First-principles data

PBEsol gives the (110) surface plane of rock salt barium monoxide (Fm-3m, no. 225) (9.8 Å film) an avg. NN distance r_NN of 2.614 Å, a geometric slab thickness excluding atomic radii of 7.669 Å and a smallest interatomic separation of 2.553 Å. r²SCAN+D3(BJ) gives a freestanding sheet of MoWS2Se2 (Cm, no. 8) (2 layers) an avg. NN distance r_NN of 2.445 Å, a height difference Δz between the highest and lowest atoms of 9.777 Å and an average layer-to-layer distance of 6.417 Å. PBE gives the (100) surface plane of AlSc4N5 (C2/m, no. 12) (9.1 Å film) an avg. NN distance r_NN of 2.048 Å, a geometric slab thickness excluding atomic radii of 7.742 Å and a smallest interatomic separation of 1.886 Å. PBEsol gives the (11-20) surface of ScInN2 (R-3m) (8.1 Å film) an avg. NN distance r_NN of 2.173 Å, a geometric slab thickness excluding atomic radii of 6.450 Å and a smallest interatomic separation of 2.073 Å. PBEsol gives the (11-20) surface plane of Ni2PAs (P-6m2, no. 187) (7.0 Å film) an avg. NN distance r_NN of 2.246 Å, a geometric slab thickness excluding atomic radii of 5.591 Å and a smallest interatomic separation of 2.176 Å. r²SCAN predicts that the (110) surface of AlSb (F-43m) (4.4 Å film) has an avg. NN distance r_NN of 2.614 Å, a geometric slab thickness excluding atomic radii of 2.719 Å and a smallest interatomic separation of 2.614 Å. PBEsol predicts that the (10-11) surface plane of GeSb2Te4 (GST124) (R-3m, no. 166) (11.0 Å film) has an avg. NN distance r_NN of 2.824 Å, a geometric slab thickness excluding atomic radii of 10.88 Å and a smallest interatomic separation of 2.707 Å. PBE gives the (0001) surface plane of Fe2S3 (ferric sulfide) (R-3c, no. 167) (9.3 Å film) (remark: doubtful) an avg. NN distance r_NN of 2.170 Å, a geometric slab thickness excluding atomic radii of 8.495 Å and a smallest interatomic separation of 2.079 Å. PBE+D3(BJ) gives a sheet of 2H-SnS2 (P-3m1) (2 layers) an avg. NN distance r_NN of 2.580 Å, a height difference Δz between the highest and lowest atoms of 8.793 Å and an average layer-to-layer distance of 5.831 Å. PBEsol predicts that the (100) surface of HfCoNiSi2 (I-4m2) (7.4 Å film) has an avg. NN distance r_NN of 2.297 Å, a geometric slab thickness excluding atomic radii of 5.939 Å and a smallest interatomic separation of 2.181 Å. PBE predicts that the (110) surface plane of SrEuO2 (P4/mmm, no. 123) (5.1 Å film) has an avg. NN distance r_NN of 2.389 Å, a geometric slab thickness excluding atomic radii of 2.642 Å and a smallest interatomic separation of 2.307 Å. PBE gives the (100) surface plane of Pd2TeSe3 (P21, no. 4) (6.1 Å film) an avg. NN distance r_NN of 2.433 Å, a geometric slab thickness excluding atomic radii of 4.727 Å and a smallest interatomic separation of 2.403 Å.